r²SCAN-D4//ωB97X-D3(BJ) predicts that the gas-phase dissociative electron attachment e⁻ + Cu(dmap)2 → Cu(dmap)⁻ + dmap (dmap: 1-dimethylamino-2-propoxo) (remark: not checked against measurements) has a reaction threshold energy from thermochemistry at 0 K of 3.15 eV.

PBE0-D3(BJ)//ωB97X-D3(BJ) gives the gas-phase dissociative ionization e⁻ + ZnCl(NEt2) → ZnCl⁺ + NEt2 + 2 e⁻ (remark: not checked against measurements) a reaction threshold energy from thermochemistry at 0 K of 11.79 eV.